Simulation summary

## Rb$_2$AgF$_6$ [I4/mmm]
HSE06 hybrid DFT results
largest magnitude of the magnetisation integrated over one Ag-centred atomic sphere: 0.37 μ_B
largest magnitude of the magnetisation integrated over one F-centred atomic sphere: 0.24 μ_B

## YbYGe$_2$O$_7$ [C2]
r2SCAN meta-GGA results
effective density of states in the valence band at 300 K: 1.9e+21 cm⁻³
splitting between the top valence band and the next same-spin band: 0.00 eV
splitting between the highest spin-up and highest spin-down valence states: 0.48 eV

## C$_9$H$_8$Br$_2$O$_3$ [P2$_1$]
r2SCAN+rVV10 results
single-crystal elastic constant C44: 6.9 GPa
single-crystal elastic constant C55: 6.3 GPa
single-crystal elastic constant C66: 11.0 GPa
single-crystal elastic constant C15: -1.8 GPa
single-crystal elastic constant C25: -0.2 GPa
single-crystal elastic constant C35: 4.3 GPa

## La3NiN [Pnma]
r2SCAN meta-GGA results
theoretical band gap: 0.00 eV

## Pb(VO)$_2$(PO$_4$)$_2$ [P2$_1$/c]
r2SCAN+U shifted to the HSE06 gap results
RI (long-wavelength limit): 1.89
high-frequency dielectric constant ε$_∞$: 3.56
optical constant n at 589 nm: 1.92
Δn(λ → ∞): 0.085
birefringence (λ = 589 nm): 0.094
reciprocal dispersive power: 35

## antiperovskite La$_3$SnN
r2SCAN+rVV10 results
theoretical band gap including spin-orbit coupling: 0.00 eV

## MnRh$_{14}$Cu [P4/mmm]
r2SCAN meta-GGA results
Fermi-level density of states: 1.26 per eV per atom

## Sr$_7$Br$_2$Cl$_{12}$ [P$\bar{6}$]
r2SCAN+rVV10 results
m$_n$* parallel to the (001) plane: 0.55 mₑ
electron effective mass along c: 0.48 mₑ